Calculated properties

CeFe4B4 (P42/n), Os substituting for Fe, 6.25% Os by DFT (r2SCAN) → lattice constant a 7.005 Å, lattice constant c 3.799 Å, mean distance from the doped site to its 4 nearest neighbours 2.102 Å, change in volume per atom 1.706 %
Ca2 O4 V1, (010) film, roughly 14 angstroms thick, using the ordered phase's crystallographic axes, outermost calcium atoms replaced by lead by DFT (r2SCAN) → net magnetic moment 0.14 μB per atom